First-principles data

[Fe(C2H5O7P2)(H2O)4]− in water, octahedral, quintet, ligand bound by 2 phosphoryl O, protonated at alcohol O and phosphoryl O; ligand, in any protonation state: 1-hydroxyethane-1,1-diphosphonate; ωB97M-V/SMD//B3LYP-D4 with no outer waters; intrinsic atomic orbital (IAO) charge of the Fe atom 1.41 e; net IAO charge of the 1-hydroxyethane-1,1-diphosphonate ligand -2.54 e; average H2O ligand charge (IAO) 0.03 e; most positive H atomic charge (IAO) 0.433 e; atomic spin population of iron 3.78
cubic TiSrO3 [Pm-3m, no. 221], mode I cleavage on (111), cubic perovskite structure, a cut that shares one atomic plane's atoms between the two sides, with O outermost on one side and Sr and O on the other; r2SCAN (remark: not checked against measurements; in r2SCAN the structure is unstable, or nearly so, even before it's strained; may depend on the slab's thickness; this cut was chosen for its relaxed work, and a flat one may break fewer bonds); unrelaxed cleavage energy (total for both faces) 5.47 J/m2; unrelaxed work of separation per bond broken 0.82 eV